vacancy-ordered double perovskite Cs2SnBr6 (space group Fm-3m), (111) surface, 18.7 Å film
functional: GGA-PBEsol
conduction band minimum below the vacuum level: 4.82 eV